Computed values

formula  symmetry  case  method  remark  result  measured
Nb₅Ga₂Sb  I4/mcm, No. 140  neutral Sb vacancy (VSb), 32-atom cell  GGA-PBEsol  -  density of states within about 0.4 eV of the Fermi level 0.605 states/eV per atom  -
Ti₃AlIr₄Co₁₆  P4̄3m, No. 215  -  r²SCAN  doubtful  energy of formation -0.23 eV/atom  -
MgLaNi₂As₂  P3̄m1, No. 164  -  LDA  doubtful: it includes the strain energy of another functional's geometry  energy of formation -0.83 eV/atom  -
Hf₂TiN  Immm, No. 71  -  r²SCAN  -  lattice constant a 3.267 Å; lattice constant b 4.088 Å; lattice constant c 9.720 Å; density 10.72 g/cm³; mean distance to the nearest neighbour 2.135 Å; shortest distance between two atoms 2.044 Å  -
Nb₄NiInC₂ (112̄0)  P6̄m2, No. 187  6.2 Å film  SG4  -  density of states within about 0.2 eV of the Fermi level 0.666 states/eV per atom  -
SrAcO2I  I4mm  Cl substituting for I, 20% Cl  r²SCAN  -  calculated widest gap near the Fermi level 3.580 eV; calculated gap between filled and empty levels 3.580 eV  -
Ta₂TiO₆ (001)  P4₂/mnm, No. 136  13.3 Å film  r2SCAN+rVV10  -  work function 3.42 eV  -
RuIrNi₂Al₄  R3̄m, No. 166  neutral Ir vacancy (VIr), 32-atom cell  OFR2  -  density of states within about 0.4 eV of the Fermi level 0.409 states/eV per atom  -
La₃Si₂N₃O₄  I4̄m2, No. 119  neutral interstitial H (Hᵢ), 48-atom cell  r2SCAN+D3(BJ)-ATM  doubtful: the cell isn't fully relaxed  calculated widest gap near the Fermi level 1.447 eV; calculated gap between filled and empty levels 0.000 eV  -
Hg₄SSe₂Te  Pmm2, No. 25  -  HSE06  -  calculated gap between filled and empty levels 0.000 eV  -
Sn₃SeTe₂ (112̄0)  P3̄m1, No. 164  8.7 Å film  r²SCAN  -  ionization energy 4.69 eV  -
Hf₆C₃O₂  C2/m, No. 12  -  SCAN+rVV10  doubtful: it includes the strain energy of another functional's geometry  energy of formation -1.71 eV/atom  -
TiVGe (001)  I4/mmm, No. 139  13.8 Å film  optB88-vdW  -  density of states within about 0.2 eV of the Fermi level 0.794 states/eV per atom  -
rutile SnO2  P42/mnm  Ru substituting for Sn, 1 in 8  r²SCAN  -  calculated widest gap near the Fermi level 0.928 eV; calculated gap between filled and empty levels 0.928 eV  undoped SnO2 (rutile, P42/mnm): band gap = 3.5 eV
WMoAl₂  P4mm, No. 99  -  r2SCAN+rVV10  -  calculated band gap 0.00 eV  -
BaCo2P2O8  R-3  neutral Co vacancy, 52-atom cell, from the pure elements  r2SCAN+rVV10  doubtful: it includes the strain energy of another functional's geometry  defect formation energy 0.35 eV  -
TaNb  R-3m  -  HISS  -  calculated band gap 0.00 eV  -
Zr₂TiGeO₈  Cmm2, No. 35  neutral Zr vacancy (VZr) (site 2 of 2), 24-atom cell, from the pure elements  LAK  doubtful: it includes the strain energy of another functional's geometry  defect formation energy 16.72 eV  -
Fe₂PdAl₂B₂ (100)  Cmmm, No. 65  4.3 Å film  HISS  doubtful: it includes the strain energy of another functional's geometry  surface energy 2.46 J/m2  -
InSeO₃F  P2₁/m, No. 11  substitutional P on the O site (PO) (2-fold site), 1 in 12  HSE06  -  lattice constant a 4.279 Å; lattice constant b 6.826 Å; lattice constant c 6.521 Å; mean distance from the doped site to its nearest neighbour 2.250 Å; change in volume per atom 5.180 %  -
Zr5Pb3Sn  P63/mcm  Al substituting for Sn, 1 in 4  LAK  -  density of states within about 0.4 eV of the Fermi level 0.562 states/eV per atom  -
LiTaIrAl  F4̄3m, No. 216  -  HSE06  -  calculated smallest direct gap 2.055 eV; hole mass (harmonic mean over directions) 0.308 m_e  -
HfMo₂N₃  P6₃22, No. 182  neutral antisite Hf on the Mo sublattice (HfMo) (site 2 of 2), 36-atom cell  HSE06  -  density of states within about 0.4 eV of the Fermi level 0.280 states/eV per atom  -
NbMo₆ (101̄1)  R3̄m, No. 166  7.6 Å film  GGA-PBEsol  -  surface energy 3.47 J/m2  -